DFT results

| compound | case | functional | remark | result |
|---|---|---|---|---|
| reaction MoH2Cp2* → MoH2(cyclo[CCHCHCHCH])(Cp)* + H* on Mo(110) precovered with 11.4 O per nm² | in-plane cell area 1.75 nm² | optB88-vdW//rev-vdW-DF2 | the same calculation in rev-vdW-DF2 missed its lab check on clean surfaces' barriers; the layer has a lower arrangement that the search missed; the barrier may be far too high, as the path may not begin at the reactant's lowest pose; the layer rearranges into a higher form than its reference, and a lower one may exist | forward barrier E$_a$,fwd, referenced to the adsorbed reactant 1.15 eV; apparent activation energy relative to the gas-phase reactant -0.67 eV |
| elementary step CH$_2$OH* + * → HCHO* + H* on Co(0001) | - | rev-vdW-DF2 | this method missed its lab check | forward barrier E$_a$,fwd, referenced to the adsorbed reactant 0.64 eV |